DFT results

* CaZn11 [I41/amd], Ga_Zn (site 3 of 3), substituted fraction x = 1/22: DFT (r2SCAN) lattice parameter a 10.52 angstrom, unit-cell edge length c 6.751 angstrom, mean dopant–neighbour distance over the 10 closest atoms 2.718 angstrom, volume change per atom 0.549 %
* Na6CdGe2 (010) surface [C2/m], film thickness 5.2 Å: DFT (r2SCAN) γ_surf 0.3 J/m²
* La3Se2S [P-3m1], neutral Kr interstitial, 24-atom cell: OFR2 electronic DOS in a window of about ±0.4 eV centered on the Fermi energy 0.558 states/eV per atom
* CsSr2BiO5 [Immm]: DFT (PBEsol) optical transition energy (median) 7.189 eV
* Ni5Cu7 [C2/m], Pt_Ni (next to 10 Cu and 2 Ni), substituted fraction x = 1/15: DFT (PBEsol) electronic DOS in a window of about ±0.4 eV centered on the Fermi energy 1.152 states/eV per atom, spin polarisation near the Fermi level -4.93 %, maximum local spin moment 0.074 Bohr magnetons
* TiAuZn2 [F-43m]: DFT (r2SCAN) ΔH_f -0.3 eV/atom
* HfPd2P2 [P-3m1], neutral Pd vacancy, 30-atom cell, from the pure elements: DFT (PBEsol) E_f 1.2 eV
* VSnS2Se2 [P-3m1], Cr_V, substituted fraction x = 1/4: rVV10 electronic DOS in a window of about ±0.4 eV centered on the Fermi energy 0.415 states/eV per atom, spin polarisation near the Fermi level 68.44 %, net spin magnetization integrated over the cell 5.186 Bohr magnetons, maximum local spin moment 2.687 Bohr magnetons
* cubic KTaO3, S_O, substituted fraction x = 1/24: DFT (r2SCAN) calculated largest energy gap near the Fermi level 2.287 eV, calculated gap between the highest occupied and lowest unoccupied levels 2.287 eV; vs measured: undoped KTaO3 (perovskite, Pm-3m): band gap = 3.5 eV (approximate)
* ScAg3Zn8 [P3m1]: HSE03 calculated band gap 0.0 eV
* TiPt2Se3Te3 [P3m1], neutral V_Pt (next to 3 Se and 3 Te), supercell of 36 atoms: r2SCAN+D3(BJ) (remark: doubtful: the cell, or its vacuum, may be too small for this result) average outward displacement of the defect's nearest neighbors 0.126 angstrom, maximum atomic displacement in the host lattice 0.487 angstrom
* elpasolite-type Cs2NaAlF6: PBEsol+D3 calculated band gap 6.7 eV